NbSi$_2$ in P6$_2$22, #180, diffusion of interstitial P, via kick-out of Si by P, along the fastest diffusion direction, [001] by PBEsol + harmonic transition-state theory on rescaled r2SCAN geometries and vibrations (remark: not checked against measurements; one saddle of the network is mostly a move of host atoms, with an assumed prefactor; most of the impurity would be trapped at vacancies, so a measured diffusivity would be lower) → log₁₀ D (D in m²/s) at 100 °C -15.3, log₁₀ D (D in m²/s) at 400 °C -11.3, log₁₀ D (D in m²/s) at 800 °C -9.5, activation energy for diffusion from the Arrhenius slope at 400 °C 0.65 eV, log10 of the diffusion pre-exponential factor D$_0$ (m²/s) at 400 °C -6.4
intermediate of the gas-phase ligand exchange Mo(CH2CHCH2)Cp(CO)2 + GeH4 → MoHCp(CO)2 + GeH3CH2CHCH2, S = 0, has the new Mo–H bond and the Mo–C bond to be cleaved, lacks the other reacting bonds by ωB97M-V//ωB97X-D3(BJ) (remark: not checked against measurements) → 298 K enthalpy referenced to the isolated reactants 75.7 kJ mol⁻¹
Si$_{40}$O$_{70}$ model of amorphous SiOₓ with x = 1.75, reaction Si-O + HBr → Si-Br + H-O of one molecule with one Si-O bond, at one 1.63 Å bond picked as typical, with the attacked Si bonded to 3 O and 1 Si, and the leaving O to 2 Si at an angle of 147° to the bond, at the transition state by r2SCAN+rVV10 (remark: the glass is a bond-switching model; the attacked bond doesn't fully break; a higher saddle may lie on the way) → imaginary normal-mode frequency with the remainder of the glass matrix immobilized 558 cm⁻¹, distance between the attacked Si and the leaving O 1.78 Å, separation between the Si under attack and the incoming molecule's Br 2.92 Å, distance of the transferred hydrogen atom from the molecule's bromine atom 1.72 Å, distance between the leaving-group oxygen and the transferring hydrogen 1.23 Å
adsorbate-free Ru(0001), band of the C-H stretch of CH3 bonded to Si (the higher in wavenumber of 2 such; one mode per cell) at the reacting site after the step SiMe3* → SiMe2* + Me* (earlier: SiMe3(NMe2) dissociates at its bond to NMe2), 1.0 nm² surface cell by DFT (PBEsol) (remark: such values missed their lab check in r2SCAN+rVV10; the product may have lower forms) → ω$_{harm}$ 2958 cm⁻¹